low-density amorphous structure of InGaZnO₄ at 4.75 grams per cubic centimetre, Zn atom (bonded to 4 O at 1.90 to 2.16 Å) (the higher in coupling of 2 such), melt-quench model no. 1, without defects by HSE06 on r²SCAN geometries (remark: such values missed their lab check; a learned potential made the glass) -> quadrupole coupling C_Q of ⁶⁷Zn 28.0 MHz